Computed values

When centrosymmetric orthorhombic (Pbcn) HfO2 with Ba dopants on 6.25% and Ta dopants on 12.5% of the metal sites (stress-free, one quasi-random Hf26Ta4Ba2O64 cell) is calculated with r²SCAN+rVV10, the Ta effective coordination number is 5.7, the average first-shell bond length of Ta is 1.992 Å, the Hf effective coordination number is 5.8, the average first-shell bond length of Hf is 2.087 Å, the Ba effective coordination number is 7.0 and the average first-shell bond length of Ba is 2.566 Å. We ran r²SCAN+rVV10 on barium and tantalum co-doped ZrO2, antipolar orthorhombic phase (Pbca), at 3.12% and 6.25% of cation sites, respectively (stress-free, one quasi-random Zr29Ta2BaO64 cell) and found that its Ta effective coordination number is 6.7, its average first-shell bond length of Ta is 2.050 Å, its Zr effective coordination number is 6.8, its average first-shell bond length of Zr is 2.150 Å, its Ba effective coordination number is 7.1 and its average first-shell bond length of Ba is 2.504 Å.